formula; space group; theory; remark; enthalpy of formation [eV per atom]
TaAuAl; P-62m; PBEsol; -; -0.1
CaCe2ZrO6; R-3; PBEsol; -; -3.3
Cd2Zn3S4Se; Imm2; LDA; -; -0.7
AlPd3; Pm-3m; PET-OMat-S (machine-learned potential); -; -0.6
Zr4Ta4CuAu3; I4mm; r²SCAN; -; -0.3
Cs2Sb2STe2Se; P1; r²SCAN; -; -0.7
Mg2AlNbO6; Fm-3m; SOGGA; -; -2.4
HfZr2As4; I-42d; HSE06; -; -1.0
Pt7Ni; Fm-3m; PET-OMat-S (machine-learned potential); -; 0.0
SrAgSi3; I4mm; AM05; -; -0.3
Y2Sc2CSn2; I4/mmm; rVV10; -; -0.8
Cd4ZnTe5; I-4m2; MS2; doubtful: it includes the strain energy of another functional's geometry; -0.4